{"formula": "Ni2TiSn", "sg": "P63/mmc", "xc": "DFT (r2SCAN)", "free-carrier plasma frequency [eV]": 3.02, "RMS Fermi velocity [×10⁵ m/s]": 2.40, "resistivity–mean free path product (ρλ) [×10⁻¹⁶ Ω m²]": 15.4, "minimum plasma energy ħω_p [eV]": 2.29, "largest intraband plasma frequency [eV]": 3.32, "product of resistivity and electron mean free path along the most favourable axis [×10⁻¹⁶ Ω m²]": 13.4}